Al4Zr2C5 in R-3m, F substituting for C (next to 3 Al and 3 Zr), 1 in 20; DFT (PBEsol); DOS within ~0.4 eV of E_F 0.158 states/eV per atom
tetragonal BaRh2GaAs in I4mm, no. 107, Sn atom occupying a Ga lattice site, 1 out of 5; HSEsol; DOS within ~0.4 eV of E_F 0.250 states/eV per atom
monoclinic La5TlSeS3 in Cm, no. 8; SOGGA; DOS within ~0.4 eV of E_F 0.489 states/eV per atom; alloy formation enthalpy from the I4/m parent compounds La5TlSe4 and La5TlS4 4.615 meV atom⁻¹
rhombohedral Ru2CoNi2Al3 in R3m, no. 160; N12; DOS within ~0.4 eV of E_F 0.799 states/eV per atom; spin polarisation of the electronic states near the Fermi level -36.64 %; highest spin magnetic moment among all atomic sites 1.539 Bohr magnetons
cubic MgHfRhGa in F-43m, no. 216; HSE06 hybrid DFT; DOS within ~0.4 eV of E_F 0.370 states/eV per atom
Mo5Si3 in C2/c, Zr substituting for Mo (6-fold site), 1 in 20; r2SCAN+SOC; DOS within ~0.4 eV of E_F 0.597 states/eV per atom
Mg4PdAg2 in R-3m; rev-vdW-DF2; DOS within ~0.4 eV of E_F 0.315 states/eV per atom
V2AlF9 in P-3m1, Ti substituting for V, 1 in 6; DFT (PBEsol); DOS within ~0.4 eV of E_F 0.402 states/eV per atom; spin polarisation of the electronic states near the Fermi level 98.30 %; net spin magnetic moment per cell 11 Bohr magnetons; highest spin magnetic moment among all atomic sites 1.682 Bohr magnetons
orthorhombic Ti3ZnO in Cmcm, no. 63; r2SCAN meta-GGA; DOS within ~0.4 eV of E_F 0.658 states/eV per atom
monoclinic Y2RhSi2 in C2/m, no. 12, neutral vacancy on the Rh sublattice, 30-site supercell; HSE06 hybrid DFT; DOS within ~0.4 eV of E_F 0.468 states/eV per atom
orthorhombic Ca2IrRhZn4 in Amm2, no. 38; r2SCAN+SOC; DOS within ~0.4 eV of E_F 0.428 states/eV per atom
orthorhombic HfZrN2 in Pmmn, no. 59; DFT (PBEsol); DOS within ~0.4 eV of E_F 0.250 states/eV per atom
orthorhombic Pt4AlGa in Pmc21, no. 26; HISS+SOC; DOS within ~0.4 eV of E_F 0.301 states/eV per atom
trigonal MoRu2 in P3m1, no. 156; MN12-SX; DOS within ~0.4 eV of E_F 0.681 states/eV per atom
tetragonal USbBi in P4/nmm, no. 129; BEEF-vdW; DOS within ~0.4 eV of E_F 1.906 states/eV per atom; highest spin magnetic moment among all atomic sites 2.241 Bohr magnetons
rhombohedral TaNbC2 in R3m, no. 160, O atom occupying a C lattice site (site 2 of 8), x_O = 12.5%; r2SCAN meta-GGA; DOS within ~0.4 eV of E_F 0.346 states/eV per atom
rhombohedral Hf3Ti5N8 in R-3m, no. 166, Zr atom occupying a Hf lattice site (site 1 of 2), x_Zr = 16.7%; r2SCAN meta-GGA; DOS within ~0.4 eV of E_F 0.378 states/eV per atom
tetragonal La2Pt2In in P4/mbm, no. 127, Pb atom occupying an In lattice site, 1 out of 6; r2SCAN meta-GGA; DOS within ~0.4 eV of E_F 0.588 states/eV per atom
Ti2GaN in P63/mmc, Sb substituting for Ga, 1 in 8; HSE06 hybrid DFT; DOS within ~0.4 eV of E_F 0.324 states/eV per atom
cubic SrYIr4 in F-43m, no. 216; r2SCAN meta-GGA; DOS within ~0.4 eV of E_F 0.733 states/eV per atom
CaMgIn in Pnma; r2SCAN meta-GGA; DOS within ~0.4 eV of E_F 0.566 states/eV per atom
orthorhombic Mg5Pt6Ni in Immm, no. 71, neutral B interstitial, 36-site supercell; r2SCAN meta-GGA; DOS within ~0.4 eV of E_F 0.381 states/eV per atom
La4GeSb in P21/m; HSEsol; DOS within ~0.4 eV of E_F 0.879 states/eV per atom
trigonal MnHfAs2 in P-3m1, no. 164; r2SCAN meta-GGA; DOS within ~0.4 eV of E_F 0.328 states/eV per atom; spin polarisation of the electronic states near the Fermi level 2.53 %; highest spin magnetic moment among all atomic sites 4.125 Bohr magnetons